1. AlCu₂Ba₂F₁₂ (space group P1̄): r²SCAN me* 37.00 m₀
2. NaAlS₂O₈ (space group C2/m): r²SCAN me* 0.54 m₀
3. Na₈CmSi₆O₁₈ (space group R3̄m): r²SCAN me* 3.60 m₀
4. CoPbNa₂O₄ (space group I4̄): r2SCAN+U me* 0.29 m₀
5. CrCuBaF₇ (space group C2): r2SCAN+U me* 25.00 m₀
6. Mn3FeO8 (space group P63mc): r2SCAN+U me* 8.70 m₀
7. PtGdF₇ (space group P2₁/c): r²SCAN me* 7.40 m₀
8. MnCoZnF₆ (space group P3̄1c): r2SCAN+U me* 0.56 m₀
9. PbCl2-type BaBrCl (space group Pnma): r2SCAN+rVV10 me* 0.82 m₀
10. LaBa₂LiTe₄ (space group P2/m): r2SCAN+rVV10 me* 0.44 m₀
11. FeSeS (space group P2₁/c): r²SCAN me* 1.70 m₀
12. NaMnI3 (space group P21/m): r2SCAN+U+rVV10 me* 1.60 m₀